Simulation summary

B at the Σ7 [-111] symmetric tilt boundary with a (321) boundary plane in bcc Mo, 0.93 nm² per solute atom
functional: GGA-PBEsol
remark: the same calculation in r2SCAN missed its lab check
segregation energy from an interstitial site in bulk Mo (negative if bound) (most stable site): -2.86 eV